β-Si3N4 (0001) with surface densities of 6.0 nm⁻² for NH2 and 6.0 nm⁻² for NH, N atom (in C4H14HfN3; bonded to 2 C and Hf; one of 2 alike) of the adsorbed product of the step N-Hf(NMe2)3* + NH3 → N-Hf(NH2)(NMe2)2* + HNMe2 (earlier: Hf(NMe2)4 binds at N-H and loses NMe2 as HNMe2), adsorbate coverage of 0.67 per nm² | r2SCAN on r2SCAN+rVV10 geometries (remark: the product may have lower forms) | Q_Bader of N (ground state) -1.27 e | q_Bader(N) with the core hole (hole charge included) -1.19 e | Bader electron gain ΔN of the adsorbate in response to core ionization (overestimates the transferred charge) 0.15 | difference between the highest and lowest initial-state N 1s shifts of like atoms 0.27 eV